According to transition-state theory on r2SCAN+rVV10, the reaction O-H* + MoCl5 → O-MoCl4* + HCl at a full inhibitor layer of (tert-butyl)(dimethylamino)dimethylsilane (bound by SiMe2(tBu)(NMe2) + H* → SiC6H15* + C2H7N; 2.1 per nm²), less one molecule per cell, on amorphous SiO2 surface bearing 4.1 OH groups per nm² (1.45 nm² periodic slab, gas held at 10 Pa) (remark: not checked against measurements; one patch of a glass that a learned potential made; the slab has a lower form; with estimated vibrations) has a Arrhenius activation energy of the reaction from the adsorbed state (400 °C) of 0.90 eV, a log10 of the prefactor of the reaction from the adsorbed state in s⁻¹ (400 °C) of 13.2, a log10 of the rate constant of the reaction from the adsorbed state in s⁻¹ (400 °C) of 6.4, a log10 of the reverse rate constant in s⁻¹ (400 °C) of 6.9, a Arrhenius activation energy of desorption of the gaseous product (400 °C) of 0.48 eV and a log10 of the prefactor of desorption of the gaseous product in s⁻¹ (400 °C) of 14.3.

At the HSE06 on r2SCAN geometries level, an H atom (neighbours Zn at 1.66 Å (which has 3 O), Ga at 1.71 Å (3 O); nearest O at 2.71 and 2.80 Å) at an O vacancy holding one H (charge -1; as H on metal; the missing O was bonded to 1 Ga and 2 Zn; nearest metals Ga at 1.8 Å, Zn at 2.1 Å, In at 2.5 Å, Zn at 3.0 Å and Zn at 3.4 Å) in a-InGaZnO4 (remark: such values missed their lab check, which had only other elements; a learned potential made the glass; metals trap two of the electrons, and in HSE06 such forms are almost never as stable as charge +1; includes a lasting rearrangement of the glass) shows a quadrupole coupling C_Q of ²H of 0.071 MHz and a field-gradient asymmetry η of 0.33.